{"compound": "Zr3MoCo2Cu2", "space_group": "P4mm", "system": "on the lattice of Ti3MoCo2Cu2", "method": "DFT-PBEsol", "bulk modulus [GPa]": 281}
{"compound": "Mn4NbTi3", "space_group": "C2/m", "method": "mBEEF", "remark": "doubtful: it includes the strain energy of another functional's geometry", "formation energy [eV/atom]": -0.08}
{"compound": "Mn5Pt3", "space_group": "P4/mmm", "method": "BEEF-vdW", "magnetic moment [μB/atom]": 2.15}
{"compound": "Li3VO4", "space_group": "I-42m", "method": "DFT-PBEsol", "formation energy [eV/atom]": -2.42}
{"compound": "Ge2N8Si3Zr", "space_group": "Cc", "method": "DFT-PBEsol", "remark": "doubtful", "hole mass (harmonic mean over directions) [m_e]": 1.653}
{"compound": "Y3ScAl4", "space_group": "Im-3m", "method": "DFT-PBEsol", "volume [Å³/atom]": 21.7}
{"compound": "C6Ti2V3W", "space_group": "P-3m1", "method": "DFT-PBEsol", "bulk modulus [GPa]": 315}
{"compound": "C5Ti4", "space_group": "I4/m", "system": "in the Ti4N5 lattice", "method": "DFT-r2SCAN", "density of states within about 0.2 eV of the Fermi level [states/eV per atom]": 0.344}
{"compound": "O", "space_group": "C2/m", "system": "at 1.5 GPa", "method": "PBEsol+D3(BJ)", "remark": "doubtful", "electron effective mass [m_e]": 1.39}
{"compound": "Hg2Cd4S3Se3", "space_group": "P3m1", "system": "+0.8% biaxial strain in the (0001) plane", "method": "DFT-HSE06", "lattice constant a [Å]": 4.300, "lattice constant c [Å]": 20.75, "density [g/cm³]": 5.919, "mean distance to the nearest neighbour [Å]": 2.594, "shortest distance from S to its first shell of neighbours [Å]": 2.554, "longest distance from S to its first shell of neighbours [Å]": 2.602}
{"compound": "Ir3O8W", "space_group": "Immm", "method": "DFT-HSE06", "density of states within about 0.4 eV of the Fermi level [states/eV per atom]": 0.102, "spin polarisation near the Fermi level [%]": -21.97, "largest spin moment on one atom [μB]": 0.330}
{"compound": "Au7W", "space_group": "Fm-3m", "method": "DFT-PBEsol", "formation energy [eV/atom]": 0.36}